Simulation summary

Q: What does DFT (r2SCAN) give for Zn$_{2}$CuHf (space group F-43m)?
A: The unscreened plasma energy of the conduction electrons is 5.74 eV, the lowest plasmon energy ħω_pl is 14.27 eV, the threshold photon energy ħω_ib for interband absorption is 0.47 eV, the negative of the ratio of the real to the imaginary part of the permittivity at 633 nm is 0.09, the opaque-surface solar absorptance α$_{sol}$ is 46 % and the T$_{vis}$ of a 10 nm film is 29 %.

Q: What does r²SCAN+rVV10 give for TiZnCs$_{2}$Se$_{4}$ (space group Fddd)?
A: The formation energy from the elements is -1.36 eV/atom.

Q: What does DFT (r2SCAN) give for Sn$_{2}$Ni$_{9}$Ca (space group P4/mbm)?
A: The volume is 13.5 Å³ per atom.

Q: What does r²SCAN+rVV10 give for Rb4CdBr6 (space group R-3c)?
A: The splitting of the top two valence bands is 0.00 eV.